{"compound": "NiAl", "space_group": "#221", "system": "tensile axis ∥ [211], all other σ_ij = 0", "method": "r2SCAN", "bond length d of the most stretched Ni–Ni pair at a tensile strain of 0% [Å]": 2.860, "bond length d of the most stretched Ni–Ni pair at a tensile strain of 1% [Å]": 2.890, "bond length d of the most stretched Ni–Ni pair at a tensile strain of 2.5% [Å]": 2.939, "bond length d of the most stretched Ni–Ni pair at a tensile strain of 5% [Å]": 3.026, "bond length d of the most stretched Ni–Ni pair at a tensile strain of 7.5% [Å]": 3.118, "bond length d of the most stretched Ni–Ni pair at a tensile strain of 10% [Å]": 3.213}
{"compound": "Si0.5Ge0.5(100)-(2×1) slab with one H adsorbed on each atom of the surface dimers", "system": "reaction Ge-H* + Ge2H6 → Ge-GeH2(GeH3)* + H2, supercell area 1.22 nm², p_gas = 10 Pa", "method": "transition-state theory on ωB97M-V//r2SCAN+rVV10", "remark": "not checked against measurements; one random arrangement of the alloy", "base-10 logarithm of the product desorption rate constant in s⁻¹ at 250 °C": 12.2}
{"compound": "gaseous WCp", "system": "name: (cyclopentadienyl)tungsten", "method": "ωB97M-V//ωB97X-D3(BJ)", "remark": "a ground state's spin is unsure; a structure keeps a stray imaginary mode", "multiplicity of the electronic ground state": 4}
{"compound": "surface reaction TiI4(ads) + AlCl3(ads) → AlCl3I(ads) + TiI3(ads) on Al-terminated Al3Ti(110)", "method": "r2SCAN+rVV10//rev-vdW-DF2", "remark": "the same calculation in rev-vdW-DF2 missed its lab check; may include the slab's own magnetism; the program warned about an electronic state; only an estimate, as no saddle converged", "E_act vs. separately adsorbed reactants [eV]": 1.64}
{"compound": "H-covered GaN(0001) surface with (2×2) periodicity and N adatoms", "system": "neutral S atom on N's site, 1.05 nm² simulation cell", "method": "HSE06-D3(BJ)//r2SCAN+rVV10", "remark": "r2SCAN+rVV10 missed its lab check; may include the trapping of the dopant's carrier; the polar slab has an unscreened field", "E_seg, 6th → 4th layer (negative if favorable) [eV]": -0.44}
{"compound": "Cl_Si substitution at the CSL Σ5 (310)[001] symmetric tilt boundary in CaF2-structured NiSi2", "system": "replacing the most tightly squeezed silicon atom, one solute atom for every 0.92 nm²", "method": "r2SCAN", "remark": "not checked against measurements", "impurity segregation energy with respect to a substitutional lattice site in bulk NiSi2 (negative if bound) [eV]": 0.25}
{"compound": "the reaction CH3NC(CH2)N* → CH2CN* + CH3N* on Al-terminated RuAl(100)", "method": "harmonic transition-state theory on rev-vdW-DF2", "remark": "this method missed its lab check on barriers", "log10 of the forward rate coefficient in s⁻¹ at 200 °C": -0.1, "log10 of the forward rate coefficient in s⁻¹ at 300 °C": 2.3, "log10 of the forward rate coefficient in s⁻¹ at 400 °C": 4.1, "log10 k_b (s⁻¹ per site, unit coverages) at 300 °C": 8.8}
{"compound": "the gas-phase dissociation Ru(CO)(NH3) → Ru(CO) + NH3", "method": "r2SCAN-D4//ωB97X-D3(BJ)", "remark": "not checked against measurements", "bond strength (BDE, 0 K) [eV]": 1.25}
{"compound": "4H-SiC", "system": "carbon–hydrogen defect pair (C_Si–H_i), 4H polytype, charge 0, spin 1/2, on the hexagonal site of Si, about Cs symmetry, nucleus: Si with 4 C at 1.88 to 1.94 Å, 3.05 Å from the atom with the most spin, mean of 2 alike", "method": "HSE06", "Voronoi spin population of the atom [electrons]": 0.015, "s-projected spin magnetization within the atom's PAW sphere [electrons]": 0.003, "N_p↑ − N_p↓ in the atom's PAW sphere [electrons]": 0.004, "integrated d spin density inside the atomic PAW sphere [electrons]": 0.002}
{"compound": "ferroelectric LiTaO3", "space_group": "R3c", "system": "Ru on Li's site", "method": "r2SCAN", "net atomic charge of Ru from Bader analysis, defect charge state +5 [e]": 2.26, "net atomic charge of Ru from Bader analysis, defect charge state +4 [e]": 2.14, "net atomic charge of Ru from Bader analysis, defect charge state +3 [e]": 1.88, "net atomic charge of Ru from Bader analysis, defect charge state +2 [e]": 1.54, "net atomic charge of Ru from Bader analysis, defect charge state +1 [e]": 1.18, "net atomic charge of Ru from Bader analysis, defect charge state -1 [e]": 0.54}
{"compound": "In2O3 (Ia-3) doped with germanium to 9.5×10²⁰ cm⁻³ (3.12% of the indium sites)", "system": "neutral dopants periodically arranged on sites of symmetry -3 with 6-fold oxygen coordination, undoped lattice constants from r2SCAN, SOC omitted", "method": "r2SCAN", "remark": "not checked against measurements; another form is close in energy, and other methods may prefer it", "doping-induced valence band edge shift (aligned at the host cores) [eV]": -0.014, "unfolded spectral weight of the valence band maximum [%]": 92, "Ge contribution to the valence band maximum [%]": 0.0, "CBM shift upon doping, with host-core alignment [eV]": -0.114, "spectral weight retained by the conduction band edge [%]": 97, "atom-projected weight of Ge at the conduction band edge E_C [%]": 2.2}
{"compound": "single gas-phase pair of neutral I and Os atoms", "system": "lowest-energy electronic solution found, interaction potential in units of the bare nucleus–nucleus Coulomb energy", "method": "scalar-relativistic r2SCAN", "remark": "not checked against measurements; lacks spin-orbit coupling, which matters here", "screening function Φ(R = 1.2 Å)": 0.00279, "screening function Φ(R = 1.3 Å)": 0.00196, "screening function Φ(R = 1.4 Å)": 0.00136, "screening function Φ(R = 1.5 Å)": 0.000928, "screening function Φ(R = 1.6 Å)": 0.000613, "screening function Φ(R = 1.8 Å)": 0.000214}